La₃Mg₃Zn₈ [Immm] | r2SCAN | width of hyperbolic range: 0.00 eV | mean interband ε2 from 800 to 2500 nm: 47
La₃Pd [Pnma] | r2SCAN | width of hyperbolic range: 0.00 eV | mean interband ε2 from 800 to 2500 nm: 55
Ca₃Au₄Ga₄ [Immm] | r2SCAN | width of hyperbolic range: 0.00 eV | mean interband ε2 from 800 to 2500 nm: 41
CaIn₂Sn₂ [Cmcm] | r2SCAN | width of hyperbolic range: 0.00 eV | mean interband ε2 from 800 to 2500 nm: 77
SrNiIr₂Ga₄ [R3̄m] | r2SCAN | width of hyperbolic range: 0.00 eV | mean interband ε2 from 800 to 2500 nm: 27
Pt3Sb2 [Ibam] | r2SCAN | width of hyperbolic range: 0.00 eV | mean interband ε2 from 800 to 2500 nm: 41
Ba₂Pt₄Ga₃Al [P4̄m2] | r2SCAN | width of hyperbolic range: 0.00 eV | mean interband ε2 from 800 to 2500 nm: 41
Hf₆AlSn₂ [P6̄2m] | r2SCAN | width of hyperbolic range: 0.00 eV | mean interband ε2 from 800 to 2500 nm: 26
Sc₄Pt₃Ag [R3̄m] | r2SCAN | width of hyperbolic range: 0.00 eV | mean interband ε2 from 800 to 2500 nm: 28
Au₃AlSn₂ [Pm] | r2SCAN | width of hyperbolic range: 0.00 eV | mean interband ε2 from 800 to 2500 nm: 63
Mg₃Rh₂Zn [Cmmm] | r2SCAN | width of hyperbolic range: 0.00 eV | mean interband ε2 from 800 to 2500 nm: 35
Mn2Pd4GaSb [R-3m] | r2SCAN | width of hyperbolic range: 0.00 eV | mean interband ε2 from 800 to 2500 nm: 35
Mg₂Rh₅GaSi₂ [P4/mbm] | r2SCAN | width of hyperbolic range: 0.00 eV | mean interband ε2 from 800 to 2500 nm: 34
LaNi₂Ga [Pmma] | r2SCAN | width of hyperbolic range: 0.00 eV | mean interband ε2 from 800 to 2500 nm: 47
Nb2VB6 [P6/mmm] | r2SCAN | width of hyperbolic range: 0.00 eV | mean interband ε2 from 800 to 2500 nm: 50
Ca₃ZrZn₄ [P4/mmm] | r2SCAN | width of hyperbolic range: 0.00 eV | mean interband ε2 from 800 to 2500 nm: 33
Ru₃IrO₈ [Immm] | r2SCAN | width of hyperbolic range: 0.00 eV | mean interband ε2 from 800 to 2500 nm: 23
MnNi₃Ga₂ [P4/mmm] | r2SCAN | width of hyperbolic range: 0.00 eV | mean interband ε2 from 800 to 2500 nm: 36
Ca2Cu2Zn [C2/c] | r2SCAN | width of hyperbolic range: 0.00 eV | mean interband ε2 from 800 to 2500 nm: 47
Zr₄GeN₂ [Cmcm] | r2SCAN | width of hyperbolic range: 0.00 eV | mean interband ε2 from 800 to 2500 nm: 38
LaY₂Ni [P4/mmm] | r2SCAN | width of hyperbolic range: 0.00 eV | mean interband ε2 from 800 to 2500 nm: 31
Ni₉RuAl₂ [P4/mmm] | r2SCAN | width of hyperbolic range: 0.00 eV | mean interband ε2 from 800 to 2500 nm: 50
BaPd₂As₂ [P4/nmm] | r2SCAN | width of hyperbolic range: 0.00 eV | mean interband ε2 from 800 to 2500 nm: 29
Ba₂Au₃Ga₄Al [P4̄m2] | r2SCAN | width of hyperbolic range: 0.00 eV | mean interband ε2 from 800 to 2500 nm: 31